Computed values

1. CsKS [P42/mmc]: PET-OMAD-S (machine-learned potential) elastic modulus C44 0.38 GPa, Voigt-Reuss-Hill Poisson ratio ν_VRH 0.430, polycrystalline longitudinal sound velocity 2.629 km s⁻¹, shear sound speed (polycrystalline) 0.919 km s⁻¹, elastic Debye temperature θD 92.02 K
2. AgPd₂Sb [Fm-3m, No. 225]: r2SCAN+rVV10 formation energy per atom -0.30 eV per atom
3. O₃PtSr [Imma, No. 74], +2% biaxial strain in (100), no Poisson relaxation: HSE06 hybrid DFT lowest zone-center optical phonon frequency (negative if imaginary) 107.1 cm-1
4. La₂O₅Te₂Zr₂ [I4/mmm, No. 139], under 12 GPa pressure: CAM-B3LYP computed smallest valence-to-conduction band gap at the same k-point 3.976 eV
5. ordered Al₀.₇₅Ga₀.₂₅Se₂ [P1, No. 1]: r2SCAN+D3(BJ) density 4.184 g/cm3, average nearest-neighbor distance ⟨dNN⟩ 2.362 angstrom, cell length a 6.281 angstrom, unit cell dimension b 6.969 angstrom, lattice constant c 8.186 angstrom, average distance from Ga to its 4 nearest neighbors 2.437 angstrom
6. H₂SeSr₂ [I4/mmm, No. 139]: DFT (PBEsol) V/N 19.6 Å^3/atom
7. Li2CuBi [F-43m]: PET-OMat-S (machine-learned potential) bulk modulus 45 GPa
8. ordered InP₀.₂₅Sb₀.₇₅ [R3m, No. 160]: DFT-LDA V/N 31.4 Å^3/atom
9. ordered In₀.₅Ga₁.₅NAs [P3m1, No. 156]: PET-OMat-S (machine-learned potential) bulk modulus 73 GPa
10. Ga₄NP₃ [Cm, No. 8]: PET-OMAD-S (machine-learned potential) V/N 17.7 Å^3/atom
11. AlN [F-43m], -0.5% uniaxial strain along [111]: r2SCAN meta-GGA strain energy Es 0.419 meV per atom, longitudinal stress in uniaxial tension (+) or compression (−) -2.282 GPa
12. BeCd₄MgSe₂Te₄ [C2, No. 5], +2% [010] uniaxial strain: r2SCAN meta-GGA total (electronic + ionic) dielectric constant 10.0
13. ordered LiTa₀.₅Nb₀.₅O₃ [P1, No. 1]: MACE-MPA-0 (machine-learned potential) G_Hill 33.72 GPa, Hill-averaged Young's modulus 86.86 GPa, Γ-point frequency of the computational cell's topmost phonon branch 745.5 cm-1, formation energy referenced to the P-1 phases of LiTaO₃ and LiNbO₃ -0.725 meV per atom, Voigt-Reuss-Hill Poisson ratio ν_VRH 0.288, polycrystalline longitudinal sound velocity 4.778 km s⁻¹
14. Cu₂In₂Sr [I4/mmm, No. 139]: PET-OMat-S (machine-learned potential) formation energy per atom -0.20 eV per atom
15. LiScNiSi [F-43m], -1.2% biaxial strain in the (001) plane: Hartree-Fock strain energy Es 2.068 meV per atom, average in-plane stress (σxx + σyy)/2 (tensile > 0) -1.970 GPa
16. Co₂Ga₃Mn [P4/mmm, No. 123], -3.6% isotropic strain within the (110) plane: r2SCAN meta-GGA lowest zone-center optical phonon frequency (negative if imaginary) 104.9 cm-1